DFT results

* amorphous Ga-Zn oxide (Ga:Zn = 1:1), Ga atom (neighbours O at 1.84, 1.84 and 1.88 Å; nearest metal Zn at 2.80 Å; 4.36 Å from the defect) with the most spin in its sphere at an O vacancy holding one H (charge 0; as H on metal; the missing O was bonded to 1 Ga and 3 Zn; nearest metals Zn at 1.7 Å, Zn at 2.0 Å, Ga at 2.2 Å, Zn at 2.3 Å and Ga at 3.3 Å): r2SCAN (remark: not checked against measurements; a learned potential made the glass; this method's Ga and In couplings were 30 to 70% too small in two measured radicals; the isotropic part lacks core polarization; this form is never the stable one in HSE06) Ga-69 isotropic HFCC 2051 MHz, smallest-magnitude principal value of the ⁶⁹Ga hyperfine tensor 1974 MHz, ⁶⁹Ga hyperfine coupling Ayy (intermediate-magnitude principal value) 1976 MHz, largest-magnitude principal value of the ⁶⁹Ga hyperfine tensor 2202 MHz
* amorphous In-Ga oxide (In:Ga = 1:1), In atom (bonded to 6 O at 2.10 to 2.26 Å), defect-free, quenched sample 1: HSE06 on r2SCAN geometries (remark: such values missed their lab check, which had only other elements; a learned potential made the glass) ¹¹⁵In quadrupolar coupling constant C_Q 226 MHz
* bare (110) face of molybdenum, tetrakis(ethylmethylamido)hafnium adsorbed, lateral cell area 1.12 nm², under 10 Pa of gas: transition-state theory on r2SCAN+rVV10 (remark: crowded by its periodic images) log10(equilibrium coverage) of the molecularly adsorbed species at 250 °C, as a fraction of sites and with reactions neglected 0.0
* OH-covered amorphous SiO2 (4.1 nm⁻²), etch step (*O)2SiF(OH) + HF(g) + HF(g) → (*O)SiF2(OH) + *OH + HF(g) (HF breaking the Si-O back bond, with a second HF as the proton's relay), four-coordinate silicon site, initial bond distances 1.59 Å to fluorine and 1.59, 1.61 and 1.63 Å to oxygen, 1.45 nm² cell: r2SCAN+rVV10 (remark: one patch of a glass that a learned potential made; one site of one small amorphous model; the reference surface relaxed to a lower form; the surface is metastable, as it has a lower form) length of the newly formed Si-F bond in the product 1.58 Å, length of the newly formed O-H bond in the product 0.96 Å
* amorphous InGaO_x (In/Ga = 3/1), O atom (bonded to 4 In; 3.67 Å from the defect) at an O vacancy holding one H (charge +1; as H on metal; the missing O was bonded to 3 In and 1 Ga; nearest metals In at 2.0 Å, In at 2.2 Å, In at 2.3 Å, Ga at 2.9 Å and In at 3.7 Å): r2SCAN (remark: not checked against measurements; a learned potential made the glass; without the cell's charged background, about 0.2 eV higher per unit of positive charge; with the core hole its sign may differ) ΔEB(O 1s, initial state) with respect to the pristine-film O average -0.04 eV, O 1s binding energy shift without final-state effects, relative to the same atom in the absence of the defect -0.23 eV
* HfO2 (Pca21), F on O's site next to interstitial H, charge 0, at a 3-fold site of O, C1 symmetry, local vibrational mode: the highest of 3: PBEsol at r2SCAN's lattice harmonic frequency ω 1554 cm^-1
* dissociation of adsorbed CH3NH2 into CH3NH* and H* on Si-terminated TaSi2(10-12): rev-vdW-DF2 (remark: not checked against measurements) reaction energy with each species adsorbed separately -0.74 eV
* gas-phase dissociative ionization e⁻ + i-Si4H10 → Si(SiH3)3 + H⁺ + 2 e⁻: PBE0-D3(BJ)//ωB97X-D3(BJ) (remark: not checked against measurements) thermodynamic threshold (T = 0 K) 17.03 eV
* isolated Zr atom on unsupported graphene with a 21.8° tilt GB made up of five- and seven-membered rings: HSE06+rVV10 on r2SCAN+rVV10 geometries (remark: not checked against measurements) energy barrier for passing through the monolayer from the landing site 5.74 eV
* amorphous In-Ga-Zn oxide (In:Ga:Zn = 3:1:2), O atom (bonded to 2 In and 2 Zn; 2.59 Å from the defect) at interstitial H (charge -1; as a hydroxyl; nearest metals Zn at 2.3 Å, Zn at 2.5 Å, In at 2.8 Å, In at 2.8 Å and Zn at 2.9 Å): LAK on r2SCAN geometries (remark: such values missed their lab check; a learned potential made the glass; it may ionize in a larger cell; metals trap two of the electrons, and in HSE06 such forms are almost never as stable as charge +1) ¹⁷O quadrupolar coupling constant C_Q 3.57 MHz
* hydrolysis in liquid water of the Si–C linkage of a SiF3-CH3 cluster representing a low-dielectric-constant organosilicate, neat H₂O, associative path, 2 added explicit H₂O: ωB97M-V/SMD//B3LYP-D4 (remark: this method missed its lab check) ΔG(separated reactants → reactant complex) at 25 °C 25.6 kJ/mol, ΔG_TS1 relative to the sum of the isolated reactants (Si–O bond making, T = 25 °C) 30.6 kJ/mol, ΔG for forming the first intermediate, an adduct, from the separate reactants at 25 °C 25.8 kJ/mol, Gibbs free energy of the second transition state (H transfer) relative to the separated reactants at 25 °C 49.8 kJ/mol, G_rel of intermediate 2 (adduct, 25 °C, reference: reactants at infinite separation) 46.2 kJ/mol, Gibbs energy of the third transition state relative to the separated reactants (Si-C breaks and 2 H transfers, 25 °C) 157.6 kJ/mol
* wurtzite zinc(II) oxide, oxygen–zinc divacancy (VO–VZn), charge +2, spin 1, about Cs symmetry, nucleus: O with 4 Zn at 1.95 to 1.98 Å, 3.04 Å from the atom with the most spin, mean of 2 alike, the higher in isotropic coupling's size of 2 such: PBEsol on HSE06 geometries Fermi contact hyperfine coupling a_iso of ¹⁷O -0.76 MHz, axial component of the ¹⁷O hyperfine tensor, (A∥ − A_iso)/2 -3.42 MHz, ¹⁷O quadrupole coupling constant -0.56 MHz, local spin population from Voronoi analysis 0.046 electrons
* amorphous Ta2O5 with 4.7×10¹⁴ OH/cm², reaction O-H* + Mo(PhEt)2 → O-Mo(PhEt)(PhEt·H)* (Mo(PhEt)2 = bis(ethylbenzene)molybdenum), 1.27 nm² surface unit cell: r2SCAN+rVV10 (remark: not checked against measurements; one patch of a glass that a learned potential made; the path runs on past a lower product; the slab has a lower form) ΔE, separated reactants → adsorbed products -0.87 eV
* gas-phase ion-pair formation e⁻ + HfCpBr3 → HfCpBr2⁺ + Br⁻ + e⁻: r2SCAN-D4//ωB97X-D3(BJ) (remark: not checked against measurements) thermodynamic threshold (T = 0 K) 7.77 eV
* diamond-cubic Ge (Fd-3m), B on Ge's site next to a vacancy of Ge, at the measured lattice, charge 0, spin 1/2, about Cs symmetry, nucleus: Ge with 4 Ge at 2.45 to 2.48 Å, 5.95 Å from the atom with the most spin, mean of 2 alike: r2SCAN on HSE06 geometries (remark: sensitive to the k-mesh) local spin population from Voronoi analysis 0.027 electrons
* reaction V(SiH3)3(g) → V(SiH3)2(g) + SiH3(g): CCSD(T)//ωB97X-D3(BJ) (remark: not checked against measurements; some of this molecule's thresholds have a large triples correction) BDE(0 K) 1.76 eV
* amorphous indium gallium zinc oxide with an atomic ratio of In:Ga:Zn = 5:1:6, O atom (bonded to 3 In and 1 Ga; to 2 In and 1 Ga without the defect; 3.21 Å from the defect) at an O vacancy (charge 0; the missing O was bonded to 1 In, 1 Ga and 1 Zn; nearest metals Zn at 1.5 Å, Ga at 1.7 Å, In at 2.7 Å, Zn at 3.2 Å and Zn at 3.4 Å): r2SCAN (remark: such values missed their lab check; a learned potential made the glass; it may ionize in a larger cell) ¹⁷O quadrupolar coupling constant C_Q -3.67 MHz, quadrupolar asymmetry parameter ηQ 0.56
* gas-phase reaction CrI → Cr + I: CCSD(T)//PBE0-D3(BJ) bond dissociation enthalpy at 298 K 259.0 kJ/mol
* a-Al2O3 with OH coverage of 7.2 nm⁻², F atom (bonded to Ta, and to Al of the surface) of intact adsorbed TaF5, surface concentration Γ = 0.90 nm⁻²: r2SCAN on r2SCAN+rVV10 geometries (remark: one small patch, and a learned potential made the glass; the surface is metastable, as it has a lower form; a bond of the surface opens) ground-state Bader charge of F -0.80 e, Bader charge on core-ionised F, counting the hole's positive charge -0.03 e, change in adsorbate Bader electron population from the ground state to the core-hole state (overestimates electron transfer) 0.16
* CHC adsorbed on Rh(111) precovered with 7.9 O per nm², 1.01 nm² cell: rev-vdW-DF2 (remark: this method missed its lab check on clean surfaces; the layer rearranges into a higher form than its reference, and a lower one may exist; the search may have missed a lower arrangement of the layer) E_f (vs. CH4(g), H2(g)) 3.79 eV, coverage-induced change in adsorption energy from the clean surface (positive if weaker) 1.35 eV
* pseudomorphic nickel on a bare TiC (100) surface: r2SCAN+rVV10 (remark: this method missed its lab check on wetting) incremental formation energy per atom of layer 1 vs. unstrained bulk metal (negative values indicate wetting) 0.98 eV, per-atom energy of added monolayer 2 with the unstrained bulk metal as zero -0.12 eV, per-atom energy of added monolayer 3 with the unstrained bulk metal as zero 0.15 eV, γ(1 ML/substrate) − γ(bare substrate), with μ_metal = E_bulk 1.68 J/m², binding energy per atom of the first monolayer relative to free atoms (positive = bound) 3.87 eV
* GaN (P63mc), Ni on Ga's site at the threading mixed (a+c) dislocation, Burgers vector 1/3⟨11-23⟩, line along [0001], glide plane (1-100), lowest core structure found, one defect per 10.4 Å of line: dielectric-dependent r2SCAN hybrid on r2SCAN geometries (remark: the same calculation in r2SCAN missed its lab check in Si; may not be converged with the cell's size) dislocation binding energy of the defect with charge 0, positive if attractive 1.32 eV
* F on O's site in amorphous InGaZnO4, Fermi level at the conduction band minimum, against ½F2 and ½O2: HSE06 (relaxed in HSE06) (remark: a learned potential made the glass; not checked against measurements; some sites trap no further electrons; some of its traps are shallow in r2SCAN, and may ionise in a larger cell) σ of the defect formation energy E^f over all sampled sites for q = -1 0.71 eV
* B_ad on Cu(111): r2SCAN+rVV10//rev-vdW-DF2 (remark: the same calculation in rev-vdW-DF2 missed its lab check) E_f (vs. BH3(g), H2(g)) 0.76 eV